## cubic CsPbBr₃ (space group No. 221), +3% [110] uniaxial strain
DFT (r2SCAN) results
remark: doubtful: the result may have an error that comes from the set-up or the analysis
electron effective mass: 0.24 electron masses